hcp elemental ruthenium(112̄0) in P6₃/mmc, 8.2 Å film | SevenNet-l3i5 (machine-learned potential) | surface energy γ 3.0 J/m²
rock-salt rubidium fluoride(0 0 1) in Fm3̄m, 11.5 Å film | PBE | surface energy γ 0.1 J/m²